Task: estimate the r2SCAN+rVV10 result for tetragonal (P42/nmc) ZrO2:Sc,H with Sc at a cation-site fraction of 6.25% and H at an anion-site fraction of 3.12% (0 GPa, Zr30Sc2O62H2 quasirandom supercell, single configuration).
Answer: effective coordination number of H 2.5 and mean bond distance of H to its bonded neighbours 2.128 Å